Compound & Symmetry & Case & Theory & Remark & Result \\
\hline
appearance of F⁺ from gaseous SnF4(C2H4) under electron impact (co-products: SnF3(C2H4) + 2 e⁻) & - & - & CCSD(T)//ωB97X-D3(BJ) & not checked against measurements & thermochemical onset at 0 K 21.97 eV \\
amorphous phase of Mo36Si24N40 & - & generated by melt quenching & r2SCAN on PBEsol geometries & a learned potential made the glass & Mo share of the Fermi-level PDOS (approx.) 87 %; Si share of the Fermi-level PDOS (approx.) 4 %; N share of the Fermi-level PDOS (approx.) 9 % \\
Si2 Zr1 & #63 & vacancy-assisted Bi migration, on Si's site, paired with a Si vacancy, axes c < a < b & PBEsol on r2SCAN geometries & not checked against measurements; activation energies built on it missed their lab check & activation energy for migration in the [100] direction 1.00 eV; upper bound on the migration barrier within the (010) plane 1.01 eV; upper bound on the 3D migration barrier 2.68 eV; highest saddle-point energy for solute jumps, relative to the most stable solute–vacancy pair 0.40 eV \\
dehydrated amorphous SiO2 with strained, exposed Si sites and 1.4 free OH/nm² & - & N atom (bonded to 2 C and Zr, and to Si of the surface; one of 2 alike) of intact adsorbed ZrCp(NMe2)3, coverage 0.69 × 10¹⁴ cm⁻² & PBEsol ΔSCF on r2SCAN+rVV10 geometries & its lab check passed, but had no case like this; one small patch, and a learned potential made the glass; the surface is metastable, as it has a lower form; partly dissociated, with a bond stretched by over 18%; at best metastable, as a reacted form is lower & N 1s BE (vs. E_vac of the adsorbate-free surface, one-point calibration to experiment) 405.15 eV \\
N1 Ti1 & #225 & sheared along [11-2] on (111), cell otherwise free to relax & r2SCAN & - & small-strain shear modulus 223 GPa \\
ferroelectric orthorhombic (Pca2_1) Hf0.5Zr0.5O2(001) sandwiched between RuAl(110) electrodes under short-circuit conditions & - & 8 cation planes thick, ordered alloy, CsCl-type RuAl strained to fit the film, abrupt single-domain model, polarization counted from cubic fluorite, with 1/2 O added and 1/2 H added for each outermost cation at its top interface, polarized away from the top interface, at the interface that the polarization points away from & r2SCAN+rVV10 & not checked against measurements & max. height of film O above the film's terminating cation layer 1.77 Å \\
Co interstitial in hydrogenated amorphous silicon carbonitride (a-SiCN:H, 21 at.% H) & - & charge q = -1, EF − E_VBM = Eg/2, mean of the per-cell minimum-energy sites & HSE06 on r2SCAN geometries & not checked against measurements; the glass is a bond-switching model; the guest binds to a flaw of the glass in some cells; the glass settled further in some cells & E_sol (ref. free Co atom) -2.24 eV \\
reaction Ru(Me-amd)(CO)2* → Ru(CO)2* + Me-amd* on Al/Ru-terminated RuAl(110) & - & Me-amd: N,N'-dimethylacetamidinate & RPBE//rev-vdW-DF2 & this method puts whole depositions too far uphill & surface reaction energy ΔE, each adsorbate in its own cell -0.05 eV \\
C & #227 & (S_C + S_C) complex, ground-state configuration in each charge state & r2SCAN & - & lowest principal value of the force dipole tensor at defect charge q = +2, Fermi level at the top of the valence band (positive when it dilates the crystal) 46.9 eV; intermediate principal value of the elastic dipole tensor (positive = expansive) for charge state +2, Fermi level at the VBM 46.9 eV; P1 in the +2 charge state for EF = Ev (elastic dipole principal values ordered P1 ≥ P2 ≥ P3, positive for dilatation of the crystal) 57.1 eV \\
Lu on W's site in free-standing monolayer 2H-WSe2 & - & - & HSE06 & such sites, shapes and spins missed their lab check & dNN(Lu–Se), q = +1 2.67 Å; Lu Bader charge, charge state +1 1.72 e; dNN(Lu–Se), q = 0 2.69 Å; Lu Bader charge, charge state 0 1.71 e; dNN(Lu–Se), q = -1 2.68 Å; Lu Bader charge, charge state -1 1.70 e \\
the aqueous oxidation of the Ge-Ge bond of Ge(OH)2-Ge on an edge of a ten-atom cage cut from germanium and capped with H, as on a (100) face (a cluster model of germanium) by H2O2 & - & 3 further explicit waters, etchant at 1 mol/L, an alternative to the lowest path found, multistep oxidation & r2SCAN-D4/SMD//B3LYP-D4 & this method missed its lab check; ωB97M-V's barriers for Ge and SiGe are far above those from measured etch rates & Gibbs energy of activation at 25 °C taken as the largest increase from the reactants or any preceding minimum 82.6 kJ mol⁻¹ \\
amorphous InGaZnO4 with 6.9 OH/nm² & - & band of the O-H stretch of OH bonded to Ga (one mode per cell) at the reacting site after the step O-AlCl2* + H2O → O-AlCl(OH)* + HCl (earlier: AlCl3 monomer binds at O-H and loses Cl as HCl), simulation cell of 1.2 nm² & r2SCAN+rVV10 & one small patch, and a learned potential made the glass; noisy force constants; the product may have lower forms & interatomic force constant along the bond axis, from the Cartesian Hessian 49.7 eV/Å² \\
reaction Co(CO)3(NO)(g) + 2 SiH4(g) → CoSi2(s) + 3 CO(g) + 3 H2(g) + 1/2 N2(g) + H2O(g) & - & - & RPBE//rev-vdW-DF2 & this method missed its lab check, putting depositions too far uphill & reaction energy (electronic) -1.02 eV; reaction free energy at 200 °C with each gas at 1 bar -3.76 eV; reaction free energy at 300 °C with each gas at 1 bar -4.30 eV; reaction free energy at 400 °C with each gas at 1 bar -4.85 eV \\
HCO on ruthenium(10-15) with a Me-amd precoverage of 2.4 per nm² & - & 1.69 nm² cell, Me-amd: N,N'-dimethylacetamidinate & rev-vdW-DF2 & an adsorbed state may be short-lived & d_min(C–Ru), adsorbate C to surface Ru 2.08 Å; d_min(H–Ru), adsorbate H to surface Ru 1.84 Å; d_min(O–Ru), adsorbate O to surface Ru 2.20 Å; carbon–hydrogen bond length in the adsorbate 1.23 Å; carbon–oxygen bond length in the adsorbate 1.37 Å \\
interstitial H defect in the near-interface region of an amorphous SiO2/monolayer MoS2 stack & - & 0.4 Å into the monolayer MoS2 from interface 2, bonded to 1 O at charge +1, bonded to 1 S at charge -1, Fermi level at the VBM of monolayer MoS2, against H2 molecules & r2SCAN+rVV10 & one site in one model; not checked against measurements & defect formation energy in charge state +1 -0.33 eV; defect formation energy in charge state 0 1.47 eV; defect formation energy in charge state -1 3.09 eV \\
wurtzite AlN & #186 & (Si_Al + B_Al) complex, charge 0, spin 1/2, about C1 symmetry, nucleus: Si with 4 N at 1.69 to 1.80 Å, part of the defect, 3.78 Å from the atom with the most spin & PBEsol on HSE06 geometries & the isotropic part lacks core polarization & isotropic ²⁹Si hyperfine parameter A_iso 0.34 MHz; anisotropic part b of the silicon-29 hyperfine interaction (where A∥ = a + 2b) -0.15 MHz \\